DFT results

1. amorphous-phase InGaZnO4, O atom (bonded to 3 In and 1 Zn; to 2 In and 1 Zn without the defect; 3.86 Å from the defect) at an O vacancy (charge 0; the missing O was bonded to 2 Ga and 1 Zn; nearest metals In at 2.1 Å, Zn at 2.1 Å, Ga at 2.2 Å, Ga at 2.9 Å and In at 3.2 Å): HSE06 on r²SCAN geometries (remark: such values missed their lab check; a learned potential made the glass) ¹⁷O QCC (C_Q) -2.79 MHz